Computed values

- Pb₂VO₈Se₂Cl (P2₁): DFT (r2SCAN) absolute value of the nuclear quadrupole coupling constant of chlorine 3.48 MHz, maximum chlorine nuclear quadrupole resonance (NQR) frequency 1.75 MHz
- C5H7N3S (P21/c): r²SCAN+rVV10 shifted to the HSE06 gap absorption threshold for vertical transitions at α = 1 μm⁻¹ 4.95 eV, calculated absorption onset relative to the band gap 0.01 eV, absorption threshold for vertical transitions at α = 10 μm⁻¹ 5.03 eV, direct absorption coefficient at 589 nm 0.00 per μm, ideal solar cell efficiency η (thickness L = 0.5 μm, direct absorption) 0.0 %
- Y6NiSi2S14 (P3): r²SCAN shifted to the HSE06 gap RI (long-wavelength limit) 2.49, electronic dielectric constant 6.21, refractive index at a wavelength of 589 nm 2.62, long-wavelength birefringence 0.011, Δn at 589 nm 0.014, reciprocal dispersive power 15
- Zn₃Cu₃Ni₂ (P6̄2m): DFT (r2SCAN) nearest-neighbour bond length d(Ni–Zn) 2.41 angstrom, nearest-neighbour bond length d(Ni–Cu) 2.58 angstrom
- ZnPd₂Mn (Pmmm): DFT (r2SCAN) plasma frequency 3.91 eV, RMS Fermi velocity 6.20 ×10⁵ m/s, ρ·λ 21.9 ×10⁻¹⁶ Ω m², minimum unscreened plasma frequency 3.38 eV, largest intraband plasma frequency 4.39 eV, ρ × λ (best axis) 17.8 ×10⁻¹⁶ Ω m²
- TlRbH₂Cl₄ (I422): r²SCAN with spin–orbit coupling valence-band spin splitting Δv 0.00 meV, spin-splitting parameter α of the valence band 0.05 eV Å, conduction-band spin splitting 470 meV, conduction band spin splitting parameter αc 1.3 eV Å
- Pt₂LaGeSi (P4/nmm): DFT (r2SCAN) (remark: metallic, and in good metals electrons carry most of the heat) ratio of bulk to shear moduli (K/G) 3.08, longitudinal elastic wave velocity (vl) 4.33 km/s, shear wave velocity 2.06 km/s, mean sound velocity vm 2.32 km/s, Debye characteristic temperature 259 K, minimum lattice contribution to the thermal conductivity 0.66 W/m-K
- MnTeBr (Pmmn): r²SCAN+rVV10 net magnetic moment μ 1.3 Bohr magnetons per atom
- TiMn4Ga (C2/m): DFT (r2SCAN) DOS at EF 0.74 per eV per atom
- Al₂PdMg (Pnma): DFT (r2SCAN) maximum ρλ over the transport axes 37.2 ×10⁻¹⁶ Ω m²
- Cd₃AgCl₈ (C2/m): r²SCAN+rVV10 average Bader charge of Ag 0.85 e, average Bader charge of Cd 1.21 e, average Bader charge of Cl -0.56 e
- Rh₃CoNa₄O₈ (R3̄m): r²SCAN+U shifted to the HSE06 gap real part of the refractive index at 589 nm with the electric field perpendicular to c 2.50, nc(589 nm) 2.12
- ScAgCaCl₆ (P3̄1c): r²SCAN+rVV10 enthalpy of formation -2.2 eV atom⁻¹
- Zn₂₂La₃ (I4₁/amd): DFT (r2SCAN) average Bader charge of La 1.40 e, average Bader charge of Zn -0.19 e
- ZnPd₃La₄ (Pmm2): DFT (r2SCAN) abs. cross section per particle volume (small sphere in water, 400–700 nm) 22 μm²/μm³, abs. cross section per particle volume (small sphere in water, 700–1350 nm) 6.8 μm²/μm³
- Sr₃Tl₂O₆ (Pbam): DFT (r2SCAN) effective mass of electrons 0.37 mₑ
- ScLaTe₂ (R3̄m): r²SCAN+rVV10 DOS at EF 0.67 per eV per atom
- Mg3CdO4 (Pmmm): DFT (r2SCAN) electron DOS effective mass 0.32 mₑ, CB effective density of states at 300 K 4.5e+18 cm⁻³, energy offset of the second conduction band from the first 4.39 eV, hole effective mass mp* 1.3 mₑ, hole DOS effective mass 2.6 mₑ, valence band effective density of states Nv at 300 K 1e+20 cm⁻³
- Ga₂CrNb₃C₂ (P3m1): DFT (r2SCAN) plasma frequency 3.19 eV, RMS Fermi velocity 3.67 ×10⁵ m/s, ρ·λ 20.5 ×10⁻¹⁶ Ω m², minimum unscreened plasma frequency 1.59 eV, largest intraband plasma frequency 3.74 eV, ρ × λ (best axis) 15.3 ×10⁻¹⁶ Ω m²
- BaGeO3 (P-1): r²SCAN with spin–orbit coupling valence-band spin splitting Δv 0.00 meV, spin-splitting parameter α of the valence band 0.00 eV Å, conduction-band spin splitting 0.00 meV, conduction band spin splitting parameter αc 0.00 eV Å
- BiAc₆O₁₂ (R3̄): DFT (r2SCAN) plasma frequency 0.68 eV, RMS Fermi velocity 0.69 ×10⁵ m/s, ρ·λ 82.6 ×10⁻¹⁶ Ω m², minimum unscreened plasma frequency 0.39 eV, largest intraband plasma frequency 0.78 eV, ρ × λ (best axis) 63.4 ×10⁻¹⁶ Ω m²
- LiTa3Rh4Sb4 (I-42m): DFT (r2SCAN) calculated smallest direct gap 1.31 eV, calculated Eg (with SOC) 0.79 eV
- GaFeMg (P4/nmm): DFT (r2SCAN) hyperbolic spectral bandwidth Δ(ħω) 0.00 eV, average interband ε₂ between 800 and 2500 nm 32
- NbIrAl2 (P4/mmm): DFT (r2SCAN) number of 4d electrons per niobium atom in filled states 4.4, Nb 4d-band center vs. EF (occupied states) -2.28 eV, number of 5d electrons per iridium atom in filled states 8.2, Ir 5d-band center vs. EF (occupied states) -3.84 eV, number of 3p electrons per aluminum atom in filled states 2.1, Al 3p-band center vs. EF (occupied states) -4.36 eV